With DFT (r2SCAN), we obtain for B7N4P3 in #119 (P = 4.5 GPa) a lattice constant a of 2.835 Å, a lattice constant c of 27.90 Å, a density of 3.327 g/cm³, a mean distance to the nearest neighbour of 1.720 Å, a shortest distance from N to its first shell of neighbours of 1.649 Å and a longest distance from N to its first shell of neighbours of 1.658 Å.
Calculations on MgAt2 in #137 with rVV10 yield an energy of formation of -0.96 eV per atom.
With MS-B86bl, we obtain for hafnium vanadium phosphide (HfV3P2) in #107 (-1.5% biaxial strain parallel to (110)) a density of states within about 0.2 eV of the Fermi level of 0.689 states/eV per atom, an energy relative to the unstrained cell of 9.734 meV/atom and a mean in-plane stress, positive in tension of -7.443 GPa.
With DFT-PBEsol, we obtain for VTi2SiC4 in #156 (uniaxially strained by -0.5% along [11-20]) a lowest optical phonon at the zone centre (negative if imaginary) of 85.12 cm⁻¹.
Calculations on Ca2SF2 in P-3m1 with r2SCAN+D4 yield a lowest optical phonon at the zone centre (negative if imaginary) of 159.7 cm⁻¹, a mean electronic relative permittivity of 3.181, a long-wavelength refractive index (mean over directions) of 1.784 and a birefringence (extraordinary less ordinary index) of -0.081.
With DFT-PBEsol, we obtain for intermetallic Ti2W in #164 a volume of 15.9 Å³ per atom.
With PET-OMat-S+D3(BJ) (machine-learned potential), we obtain for Rb4Na2AsP in P-6m2 (on the lattice of K4Na2AsP) (remark: without LO-TO splitting) a top optical phonon of 187 cm⁻¹.
Calculations on intermetallic HfTaPd10 in #12 with DFT (r2SCAN) yield an energy of formation of -0.53 eV per atom.